Simulation summary

We ran LAK + Boltzmann transport with a constant mean free path on B19 MoIr (Pmma, orthorhombic) (r2SCAN structure, axes b < a < c) (remark: not checked against measurements) and found that its [ρ(B) − ρ(0)]/ρ(0) (orbital, B ⊥ J, mean of three axes, Bλ = 100 T nm) is 0.91 %, its [ρ(B) − ρ(0)]/ρ(0) (orbital, B ⊥ J, mean of three axes, Bλ = 1000 T nm) is 20 %, its orbital magnetoresistance with field parallel to current (average of three axes, B times mean free path = 100 T nm) is 0.23 % and its orbital magnetoresistance with field parallel to current (average of three axes, B times mean free path = 1000 T nm) is 4.9 %.

We ran ωB97M-V//ωB97X-D3(BJ) on gaseous B(OEt)3 (name: triethoxyborane (TEB)) (remark: not checked against measurements) and found that its vertical IE is 10.18 eV and its adiabatic ionization energy is 9.64 eV.

We ran r2SCAN on r2SCAN+rVV10 geometries on a C atom (in CH3; bonded to 3 H, and to Si of the surface) of reacted AlMe2(OiPr) (split into C4H10AlO (on O) and CH3 (on Si)) on amorphous SiO2 with 4.1 OH per nm² (coverage 0.69 per nm²) (remark: one small patch, and a learned potential made the glass; the surface is metastable, as it has a lower form; other products may be lower) and found that its ground-state Bader charge of C is -0.76 e, its Bader charge on C in the core-hole state, including the charge of the hole is -1.47 e and its extra electrons in the adsorbate's Bader volumes with the core hole relative to the ground state (overestimate of charge transfer) is 0.22.

We ran transition-state theory with Eckart tunneling on r2SCAN-D4//ωB97X-D3(BJ) on the O-transfer channel of the gas-phase MoO3 + CO reaction leading to MoO2 + CO2 (remark: the same calculation in ωB97M-V missed its lab check on rates; in ωB97M-V at 300 °C it's limited by the products' separation, so only an upper bound; part of the path wasn't followed, so the barrier may be higher; needs a change of spin, so may be far slower; overstated, as the saddle lies below the reactants; the pair may be trapped as a complex) and found that its decadic logarithm of the infinite-pressure rate coefficient in cm³ s⁻¹ molecule⁻¹ for the singlet route at 100 °C is -11.8, its decadic logarithm of the infinite-pressure rate coefficient in cm³ s⁻¹ molecule⁻¹ for the singlet route at 200 °C is -11.2, its decadic logarithm of the infinite-pressure rate coefficient in cm³ s⁻¹ molecule⁻¹ for the singlet route at 300 °C is -10.8 and its decadic logarithm of the infinite-pressure rate coefficient in cm³ s⁻¹ molecule⁻¹ for the singlet route at 400 °C is -10.5.

We ran DD-PBE0 on HSE06 geometries on a vacancy of Ga in InGaZnO4 (P2/m) (Ga and Zn ordered in rows, charge 0, spin 1/2, about C1 symmetry, nucleus: O with 1 Zn at 1.99 Å and 3 In at 2.15 to 2.18 Å, 2.8 Å from the atom with the most spin) (remark: the state is in doubt) and found that its ¹⁷O isotropic hyperfine coupling constant is 3.36 MHz, its ¹⁷O anisotropic HFCC A_aniso (A∥ = A_iso + 2A_aniso) is -3.72 MHz, its ¹⁷O quadrupole coupling constant is -0.96 MHz and its atomic spin population (Voronoi partitioning) is 0.017 electrons.

When F on Si's site in diamond cubic Si (Fd-3m) is calculated with r2SCAN with HSE06 band edges (remark: such peaks were too low in GaN), the peak photon energy emitted if electron capture by the +1 charge state is radiative is 0.53 eV.

When a surface Al atom (bonded to 6 Ru and 3 Al, and to O of the adsorbate; level with the adsorbate-free surface's top heavy atom) beside reacted N2O (split into N2 (on Ru) and O (on Al and Ru)) on bare, unpassivated (110) RuAl (coverage 1.00 per nm²) is calculated with PBEsol ΔSCF on r2SCAN+rVV10 geometries (remark: its lab check passed, but had no case like this; its calibration, in a metal, may not carry over; other products may be lower), the binding energy of the Al 2p3/2 photoemission line (zero at the Fermi level, calibrated using one measured line) is 72.11 eV.

When the reaction P-O + HCl → P-Cl + H-O of one molecule with one P-O bond in phosphosilicate glass with one P to eight Si (modelled as Si32P4O74) (at one 1.6 Å bond picked for a low transition state, with the attacked P bonded to 4 O, and the leaving O to 2 P at an angle of 133° to the bond, in the product) is calculated with r2SCAN+rVV10 (remark: the glass is a bond-switching model), the q_Bader(attacked P) is 3.57 e, the AIM charge on the departing oxygen atom is -1.47 e, the Bader charge of the molecule-derived Cl is -0.60 e and the transferred-H Bader charge is 0.69 e.

We ran rev-vdW-DF2 on r2SCAN+rVV10 geometries on one HF molecule in H12Si108 model of a-Si:H with 10% H (at one cell's bottleneck, in a ring of 10 Si atoms, centred 2.02 Å from the nearest atom of the undisturbed glass, closest contact H to Si 2.22 Å) (remark: not checked against measurements; a learned potential made the glass; bonds of the glass change; for the intact gas, which may also react with the glass; another electronic state may be lower; one of the path's saddles is unconfirmed, so the barrier may be too low) and found that its ETS − E_gas for permeation (TS: highest point of the easiest path through the glass, gas: free-gas reference state) is 2.15 eV and its ETS − E_min for diffusion (TS: highest point of the easiest path through the glass, min: lowest-energy site) is 2.53 eV.

We ran DD-PBE0 on HSE06 geometries on Ti on Si's site next to interstitial H in β-Si3N4 (P63/m) (charge -2, spin 1/2, about Cs symmetry) and found that its integrated spin density summed over all H sites is 0.01 electrons, its integrated spin density summed over all N sites is 0.10 electrons, its integrated spin density summed over all Si sites is 0.05 electrons and its integrated spin density summed over all Ti sites is 0.84 electrons.

We ran PBE0-D3(BJ)/SMD//B3LYP-D4 with no outer waters on aqueous complex formation ([Sr(H2O)9]^2+ + C5H7O2^- = [Sr(C5H7O2)(H2O)6]^+ + 3 H2O) (ligand, in any protonation state: acetylacetonate) (remark: the same calculation in ωB97M-V/SMD missed its lab check; the method's mean absolute error on like measurements is 8.8 log units) and found that its common logarithm of the equilibrium binding constant at 25 °C is 8.4.

When gaseous SnF4(PMe3) (name: tetrafluoro(trimethylphosphine)tin) is calculated with binary-encounter-Bethe (BEB) theory on Hartree-Fock orbitals with an ωB97M-V threshold (remark: not checked against measurements), the total electron impact ionisation cross-section at 12 eV is 0.159 Å², the total electron impact ionisation cross-section at 15 eV is 0.547 Å², the total electron impact ionisation cross-section at 20 eV is 3.10 Å², the total electron impact ionisation cross-section at 30 eV is 8.69 Å², the total electron impact ionisation cross-section at 50 eV is 14.3 Å² and the total electron impact ionisation cross-section at 70 eV is 16.2 Å².

We ran HSE06 on r2SCAN+rVV10 geometries on P42/nmc-phase HfO2 whose cation sites are 12.5% In and whose O sites are 3.12% vacant, the vacancies compensating the dopant (stress-free, one quasi-random Hf28In4O62 cell) (remark: the same calculation in r2SCAN+rVV10 missed its lab check; the tetragonal cell is distorted, and is tetragonal only on average) and found that its relative energy (polar Pca2_1 phase = 0) is 12.2 meV per formula unit.

When a pair of neutral As and Rb atoms in vacuum (lowest electronic state found, relative to the separate atoms) is calculated with scalar-relativistic MP2 (remark: not checked against measurements), the interaction potential at an internuclear distance of 0.4 Å is 3709.9 eV, the interaction potential at an internuclear distance of 0.45 Å is 2644.6 eV, the interaction potential at an internuclear distance of 0.5 Å is 1948.3 eV, the interaction potential at an internuclear distance of 0.6 Å is 1096.7 eV, the interaction potential at an internuclear distance of 0.7 Å is 613.5 eV and the interaction potential at an internuclear distance of 0.8 Å is 367.9 eV.

We ran rev-vdW-DF2 on the reaction Ru(s) + SiH4(g) → RuSi(s) + 2 H2(g) (remark: not checked against measurements) and found that its electronic energy of reaction is -1.39 eV, its reaction free energy at 200 °C with each gas at 1 bar is -1.91 eV, its reaction free energy at 300 °C with each gas at 1 bar is -2.01 eV and its reaction free energy at 400 °C with each gas at 1 bar is -2.11 eV.

We ran CCSD(T)//ωB97X-D3(BJ) on the gas-phase electron-impact dissociative ionization SiH(OH)2 + e⁻ → OH⁺ + SiH(OH) + 2e⁻ (remark: not checked against measurements) and found that its reaction threshold energy from thermochemistry at 0 K is 16.85 eV.